DFT results

CaTi2O4-type magnesium aluminate, +2.25% [100] uniaxial strain, lateral dimensions fixed by rigid-ion Morse (force field) => energy relative to the unstrained cell 6.163 meV/atom, uniaxial stress, positive in tension 10.01 GPa